We ran SCAN+rVV10 on monoclinic BiInTeS2 (Pm, no. 6) and found that its volume is 27.0 Å³ per atom.
When rhombohedral Cd3Zn2SeTe4 (R3m, no. 160) is calculated with DFT (PBEsol), the mean electron mass is 0.06 electron masses.
When the Ga_In defect (site 1 of 7) in triclinic In7As2Sb5 (P1, no. 1) (substituted fraction x = 1/14) is calculated with r2SCAN meta-GGA, the computed gap between filled and empty levels is 0.000 eV.
We ran r2SCAN meta-GGA on RuPdAs (F-43m) and found that its volume is 15.8 Å³ per atom.